Compound, Symmetry, Case, Theory, Remark, Result
cubic Au (gold), "Fm3̄m, no. 225", "Ir diffusion via vacancies, Au-site substitutional–vacancy pair, vacancy also on the Au site", DFT (r2SCAN), -, Bader charge of Ir in the lowest-energy configuration 0.01 e; μ(Ir) in the lowest-energy state 0 Bohr magnetons; defect relaxation volume in the ground state -10.1 Å^3; shortest Ir-Au distance in the lowest-energy state 2.86 Å
"(Sr, Zr) co-substituted perovskite BaTiO₃ (1 Sr on Ba sites and 1 Zr on Ti sites per 8 formula units)", -, "single SQS, zero stress, space group R3m", HSE06 on r2SCAN+rVV10 geometries, not checked against measurements, calculated band-gap energy 3.97 eV
α-cristobalite SiO₂(101) surface with 2.4 trimethylsiloxy and 2.4 OH groups per nm², -, "band of the symmetric C-H stretch of CH3 bonded to Si (the lower in wavenumber of 2 such; one mode per cell) at the reacting site after the step O-H* + HfCl4 → O-HfCl3* + HCl, cell covering 1.6 square nanometres", r2SCAN+rVV10, one of several forms of this termination; the product may have lower forms, average interatomic distance in the bonds that stretch 1.100 Å; bond-projected interatomic force constant in Cartesian coordinates 28.3 eV/Å²
sapphire (alumina), -, "complex of a F-on-O substitution and an Y-on-Al substitution, charge 0, spin 1/2, about C1 symmetry, nucleus: Al with 6 O at 1.77 to 2.00 Å, 3.6 Å from the atom with the most spin", hybrid DFT (HSE06), this charge is never the stable one; the isotropic part lacks core polarization, ²⁷Al Fermi contact coupling A_iso 30.3 MHz; b(²⁷Al) = (A∥ − A_iso)/2 1.41 MHz
bare Pt(111), -, "surface Pt atom (bonded to 9 Pt, and to Cl and Mo of the adsorbate; 0.1 Å above the adsorbate-free surface's top heavy atom) beside intact adsorbed MoO2Cl2, coverage 0.94 per nm²", PBEsol ΔSCF on r2SCAN+rVV10 geometries, "its lab check passed, but had no case like this; partly dissociated, with a bond stretched by over 18%", "binding energy of the Pt 4f7/2 photoemission line (zero at the Fermi level, calibrated using one measured line) 70.93 eV; Pt 4f7/2 core-level shift with respect to the substrate line -0.14 eV"
amorphous Ga-Zn oxide (Ga:Zn = 1:5), -, "O atom (neighbours Zn at 1.88 Å (which has 3 O), Ga at 1.94 Å (4 O), Zn at 2.13 Å (5 O), Zn at 2.15 Å (4 O); 2.12 Å from the defect) at an O vacancy (charge +2; the missing O was bonded to 4 Zn; nearest metals Zn at 1.9 Å, Zn at 2.0 Å, Zn at 2.3 Å, Zn at 2.4 Å and Ga at 2.9 Å), 1 eV broadening, energy scale calibrated to ZnO's measured peak", r2SCAN with half a core hole, not checked against measurements; a learned potential made the glass, O K-edge absorption cross section at the 1st of 2 peaks 1.25 Mb; maximum cross-section σ_max of O K-edge absorption peak 2 of 2 0.67 Mb
rock salt GaN with Ca on 16.7% of the cation sites and Sn on 16.7% of the cation sites, -, "stress-free, one quasi-random Ga32Ca8Sn8N48 cell", r2SCAN+rVV10, not checked against measurements, lattice parameter a 4.502 Å
amorphous In-Ga-Zn oxide (In:Ga:Zn = 2:3:1), -, "In atom (with a share of the trapped electrons; neighbours O at 2.13, 2.13, 2.18 and 2.54 Å; nearest metal Ga at 2.62 Å; 1.84 Å from the defect) at an O vacancy holding one H (charge -1; as H on metal; the missing O was bonded to 1 In and 2 Ga; nearest metals Ga at 1.7 Å, In at 1.8 Å, Ga at 2.1 Å, Ga at 3.0 Å and Ga at 3.5 Å)", LAK on r2SCAN geometries, "such values missed their lab check, which had only other elements; a learned potential made the glass; the structure isn't a minimum in HSE06; metals trap two of the electrons, and in HSE06 such forms are almost never as stable as charge +1; includes a lasting rearrangement of the glass", C_Q (e²qQ/h) of ¹¹⁵In -374 MHz; ηQ 0.33
amorphous ternary oxide containing indium and zinc in a mole ratio of 2 to 1, -, "O atom (bonded to 2 In and 1 Zn; 2.96 Å from the defect) at an O vacancy holding one H (charge +1; as H on metal; the missing O was bonded to 4 In; nearest metals In at 1.9 Å, In at 2.4 Å, In at 2.4 Å, In at 2.8 Å and Zn at 3.5 Å)", DFT (r2SCAN), "not checked against measurements; a learned potential made the glass; without the cell's charged background, about 0.2 eV higher per unit of positive charge; with the core hole its sign may differ", "ΔEB(O 1s, initial state) with respect to the pristine-film O average 0.18 eV; initial-state chemical shift of the O 1s XPS binding energy from the same atom's defect-free value 0.15 eV"
CH₃OH* + Cl* → CH₃O* + HCl* on Mo(110) predosed to 8.9 Cl per nm², -, 1.12 nm² of surface per periodic cell, r2SCAN+rVV10//rev-vdW-DF2, the same calculation in rev-vdW-DF2 missed its lab check on clean surfaces' barriers; the saddle has no imaginary mode on a rigid slab, energy barrier measured from the isolated adsorbed reactants 0.69 eV
zinc-blende Si₀.₅Ge₀.₅, -, "complex of a Ga-on-Si substitution and H at an interstitial site, an ordered alloy, charge -1, spin 1/2, about Cs symmetry, nucleus: Si with 4 Ge at 2.38 to 2.40 Å, 8.23 Å from the atom with the most spin", DD-PBE0 on HSE06 geometries, this charge is never the stable one; probably depends on the cell's size, integrated spin magnetization in the atom's Voronoi volume 0.011 electrons
Si2H6 adsorbed on Si-terminated NbSi2(10-12) precovered with 13.7 Si per nm², -, 1.53 nm² cell, r2SCAN+rVV10//rev-vdW-DF2, the same calculation in rev-vdW-DF2 missed its lab check on clean surfaces; the layer has a lower arrangement that the search missed, energy of adsorption (negative = exothermic) -0.42 eV
SnO₂ with an amorphous structure, -, "one Ne atom, at one cell's bottleneck, in a ring of 6 Sn and 6 O atoms, centred 1.53 Å from the nearest atom of the undisturbed glass, closest contact Ne to O 2.14 Å", r2SCAN on r2SCAN+rVV10 geometries, not checked against measurements; a learned potential made the glass; bonds of the glass change, "gas permeation barrier, taken as the maximum insertion energy along the easiest path through the glass with respect to the free gas 2.64 eV; activation energy for diffusion, from the most stable site to the top of the easiest path through the glass 2.64 eV"
"amorphous mixed oxide of indium, gallium and zinc in the atomic proportions 1:4:1", -, "O atom (neighbours Ga at 1.84 Å (which has 4 O), Ga at 1.86 Å (4 O), Zn at 2.01 Å (4 O); 2.18 Å from the defect) at an O vacancy (charge +2; the missing O was bonded to 2 Ga and 1 Zn; nearest metals Ga at 2.0 Å, Ga at 2.3 Å, Ga at 2.6 Å, Zn at 2.7 Å and In at 3.4 Å), broadening of 1 eV, energy axis shifted so the ZnO peak matches experiment", r2SCAN with half a core hole, not checked against measurements; a learned potential made the glass; includes a lasting rearrangement of the glass, O K-edge absorption cross section at the 1st of 2 peaks 1.21 Mb; maximum cross-section σ_max of O K-edge absorption peak 2 of 2 1.13 Mb
Al₂O₃ on InGaZnO₄ (both amorphous), -, Ga atom (bonded to 3 O at 1.87 to 1.96 Å and 1 Zn at 2.45 Å; 1.5 Å from the defect's centre; 0.5 Å into the amorphous InGaZnO4 from the interface) at an O vacancy (charge 0; 0.2 Å into the amorphous InGaZnO4 from the interface) in a stack, HSE06 ΔSCF, atoms' shifts narrowly missed their lab check; one small model of the interface, ΔBE(Ga 2p) vs. the interior mean of defect-free amorphous InGaZnO₄ -0.95 eV
4H-silicon carbide, -, "complex of a vanadium-on-Si substitution and F at an interstitial site, 4H polytype, charge +2, on the Si site with 4 C at 1.88 to 1.89 Å, atom: C with 1 F at 1.46 Å and 3 Si at 1.87 Å, 1.5 Å from the defect", PBEsol ΔSCF on r2SCAN geometries, such values missed their lab check, C 1s BE shift referenced to the same crystallographic site in the pristine host 2.71 eV; C 1s core-level shift with respect to the site-averaged pristine bulk value 2.74 eV